DFT results

Formula & Symmetry & Case & observed & Method & Remark & Result \\
\hline
ordered YHf₀.₅Zr₀.₅Zn₆ & No. 187 & - & - & DFT-PBEsol & - & V/N 16.5 A^3/atom \\
La₅In₃ & No. 15 & neutral lanthanum-on-indium antisite defect (LaIn) (next to 2 In and 8 La), 32-atom supercell & - & optPBE-vdW & - & near-Fermi-level density of states (DOS, window half-width ≈ 0.4 eV) 1.245 states/eV per atom \\
CsBiSTe & No. 160 & neutral cesium monovacancy (VCs), 28-atom cell, μi = μi(pure element) & - & DFT (LDA) & doubtful: it includes the strain energy of another functional's geometry & energy of formation 3.15 eV \\
NiAu₇ & No. 225 & silver-on-gold substitution (AgAu) (next to 10 Au and 2 Ni), on 1 of 28 sublattice sites & - & r2SCAN+SOC & - & substitutional energy -0.11 eV \\
Sc3In2Al2N7 & R-3m & - & - & DFT-r2SCAN & - & length of lattice vector a 3.131 Å; cell parameter along the c axis 53.86 Å \\
ordered Mg₀.₂₅Cd₀.₇₅S₀.₂₅Te₀.₇₅ & No. 156 & - & - & DFT-r2SCAN & - & direction-averaged hole mass mh (harmonic mean) 0.311 mₑ \\
ordered LaIn₀.₅Ga₀.₅ & No. 123 & (110) surface, 10.7 Å thick film & - & HISS+SOC & doubtful: it includes the strain energy of another functional's geometry & E_surf 0.88 J/m2 \\
AuAlS2 & P2/c & - & - & HSE03 & - & average electron effective mass 0.28 mₑ \\
ordered Sn₀.₁₂₅Ge₀.₈₇₅ & No. 44 & neutral germanium monovacancy (VGe) (site 5 of 7), 32-site supercell, μ_Ge at the Ge-rich limit & - & DFT (LDA) & doubtful: it includes the strain energy of another functional's geometry & energy of formation 2.22 eV \\
HfAgGe₂ & No. 129 & - & - & HISS & - & near-Fermi-level density of states (DOS, window half-width ≈ 0.2 eV) 0.327 states/eV per atom \\
UPTe & I4/mmm & - & ordered moment = 1.4 μB (UGeTe type, for U) & OFR2 & - & near-Fermi-level density of states (DOS, window half-width ≈ 0.4 eV) 1.369 states/eV per atom; spin polarization P close to the Fermi level 66.63 %; largest local spin magnetic moment μ_spin 1.744 Bohr magnetons \\
ordered In₀.₈₇₅Ga₀.₁₂₅Se₀.₈₇₅S₀.₁₂₅ & No. 6 & neutral indium monovacancy (VIn) (site 2 of 7), 32-atom cell, μi = μi(pure element) & - & r2SCAN+D3(BJ) & - & energy of formation 2.90 eV \\
Ag4Cu & C2/c & (001) surface, 6.9 Å film & - & DFT-r2SCAN & - & E_surf 0.95 J/m2 \\
Hf₂PSe & No. 160 & (11-20) surface, 5.4 Å thick film & - & DFT-r2SCAN & - & near-Fermi-level density of states (DOS, window half-width ≈ 0.2 eV) 0.427 states/eV per atom \\
CdTe & No. 136 & - & CdTe (F-43m): band gap = 1.4 eV (298 K, direct) & DFT-PBEsol & - & calculated band gap 0.79 eV \\
Sb6S3Se2Te4 & Cm & sheet, 1 layer & - & DFT (LDA) & doubtful & electron affinity (EA) 4.73 eV \\
Ti₄InGeN₂ & No. 187 & (11-20) surface, 4.5 Å thick film & - & DFT-PBEsol & - & near-Fermi-level density of states (DOS, window half-width ≈ 0.2 eV) 0.662 states/eV per atom \\
Ba₂CN₂Br₂ & No. 12 & (010) surface, 4.6 Å thick film & - & DFT (LDA) & - & electron affinity (EA) 1.63 eV \\
YRu2Ga2B & P4/mmm & neutral B-on-Ga antisite, 24-atom cell & - & DFT-r2SCAN & - & average outward relaxation of the first-neighbor shell around the defect -0.127 Å; displacement d_max of the most displaced host atom 0.152 Å \\
Mg₄IrPtIn₂ & No. 187 & (11-20) surface, 11.5 Å thick film & - & DFT-PBEsol & - & near-Fermi-level density of states (DOS, window half-width ≈ 0.2 eV) 0.558 states/eV per atom \\
W3Pt & Pm-3n & - & - & DFT-r2SCAN & - & E_f 0.04 eV/atom \\
In2Al5AsSb6 & Imm2 & neutral In-on-Al antisite (site 2 of 5), 28-atom cell & - & DFT (LDA) & - & calculated largest gap near EF 0.506 eV; calculated energy gap between occupied and unoccupied states 0.506 eV \\
Ba₄O₃ & No. 215 & calcium-on-barium substitution (CaBa), on 1 of 16 sublattice sites & - & DFT-HSE06 & - & substitutional energy -0.16 eV \\
Co₂GaGe₂ & No. 164 & (0001) surface, 9.4 Å thick film & - & DFT-r2SCAN & - & work function φ 4.74 eV \\